Within r2SCAN, LiAg2La3O6 (space group C2/m) (remark: without LO-TO splitting) is found to have a highest zone-center phonon frequency of 610 cm⁻¹.
Within PBEsol, ordered MgSe0.25Te0.75 (space group R3m) (remark: without LO-TO splitting) is found to have a highest zone-center phonon frequency of 302 cm⁻¹.